Formula & Theory & Result \\
\hline
NC|Si2|CH3 at +0.5% strain with 8×10¹² electrons per cm² & our DFT code (LDA, rigid bands) & band gap change due to the Stark effect 11 meV; VG -2.61 V; capacitance-equivalent thickness (CET) 1.73 nm \\
H/Ge2Si2/H film with a 2D electron concentration of 6×10¹² cm⁻² at a strain of +1% & our DFT code (LDA, rigid bands) & band gap change due to the Stark effect 69 meV; capacitance-equivalent thickness (CET) 1.80 nm \\
F|Ge1Si1|CN at +3% strain with 25×10¹² holes per cm² & Quantum ESPRESSO (PBE, charged gate) & band gap change due to the Stark effect 22 meV; capacitance-equivalent thickness (CET) 1.75 nm \\
Br|Si6|CH3 with 12×10¹² electrons per cm² & VASP (PBE, rigid bands) & band gap change due to the Stark effect -51 meV; VG 0.868 V; capacitance-equivalent thickness (CET) 1.61 nm \\
Br|Ge4Si2|Br at −1.5% strain with 12×10¹² electrons per cm² & our DFT code (LDA, rigid bands) & band gap change due to the Stark effect 192 meV; capacitance-equivalent thickness (CET) 1.55 nm \\
Br/Si2Ge1/H slab (ε = −2.6%, ns = 1.2×10¹³ electrons/cm²) & our DFT code (LDA, charged gate) & band gap change due to the Stark effect -76 meV; capacitance-equivalent thickness (CET) 1.41 nm \\